Simulation summary

1. Rh(CH₂CHCH₂)(CO)₂/N₂H₄ thermal ALD process for Rh on Rh(111), doses: 10 Pa for 2 s then 100 Pa for 10 s, with 5 s purges: a mean-field microkinetic model on r2SCAN+rVV10//rev-vdW-DF2 (worse than guessing on published processes) (remark: this model missed its lab check; the model has no sink for the precursor's carbon, so any that stays limits growth; the slab's lower magnetic state isn't used; no growth of Rh, with solid C favoured; that may be false, as this functional puts deposition too far uphill; not yet steady) net GPC (Rh, 100 °C) 0.0070 atoms/nm²